Calculated properties

## reaction Ru(CH2CHCHCH2)(PhEt)* → Ru(CH2CHCHCH)(PhEt)* + H* on Ru(0001) precovered with 7.5 H per nm², 1.59 nm² cell, PhEt: ethylbenzene
optB88-vdW//rev-vdW-DF2 results
remark: the same calculation in rev-vdW-DF2 missed its lab check on clean surfaces' barriers; the barrier may be far too high, as the path may not begin at the reactant's lowest pose
activation energy from the adsorbed reactant: 0.88 eV
saddle-point energy with respect to the gaseous reactant: -2.16 eV
difference in gas-referenced transition-state energy between the covered and clean surfaces (covered − clean): 0.44 eV

## the reaction MoHCp(CO)3* → MoH(cyclo[CCHCHCHCH])(CO)3* + H* on Mo(110)
optB88-vdW//rev-vdW-DF2 results
remark: the same calculation in rev-vdW-DF2 missed its lab check; a much lower path may exist; it probably has a faster way to split
activation energy from the adsorbed reactant: 1.82 eV
saddle-point energy with respect to the gaseous reactant: -3.42 eV

## reaction Rh(acac)(CO)2* → Rh(acac)(CO)* + CO* on Rh(111) precovered with 1.3 acac per nm², 1.57 nm² cell, acac: acetylacetonate
RPBE//rev-vdW-DF2 results
activation energy from the adsorbed reactant: 0.15 eV
saddle-point energy with respect to the gaseous reactant: -0.07 eV
difference in gas-referenced transition-state energy between the covered and clean surfaces (covered − clean): 0.36 eV

## the reaction CH2NHC* → CHNHC* + H* on Ir(111)
r2SCAN+rVV10//rev-vdW-DF2 results
remark: the same calculation in rev-vdW-DF2 missed its lab check
activation energy from the adsorbed reactant: 0.82 eV